Computed values

H solute at the Σ9 (114)[1-10] STGB in fcc Ir, interstitial solute, areal density 3.19 nm⁻²; PBEsol + Landauer transport (remark: the same calculation in r2SCAN missed its lab check on pure metals' clean boundaries; a lower structure may exist; may not be converged); change in specific resistance relative to the clean grain boundary -0.041 fΩ m²; specific resistance (resistance × area) 0.503 fΩ m²; R̄ 50.9 %; area-normalised Landauer conductance, G/A 1.013 ×10¹⁵ S/m²
substitutional Mo on the Co sublattice at the Σ5 (310)[001] symmetric tilt boundary in fluorite CoSi2, solute coverage 1.12 atoms/nm²; r2SCAN + Landauer transport (remark: this method missed its lab check on pure metals' clean boundaries; a lower structure may exist; a lower, rearranged form isn't counted; may not be converged); change in specific resistance relative to the clean grain boundary 0.26 fΩ m²; specific resistance (resistance × area) 2.61 fΩ m²; R̄ 67.5 %; area-normalised Landauer conductance, G/A 0.2586 ×10¹⁵ S/m²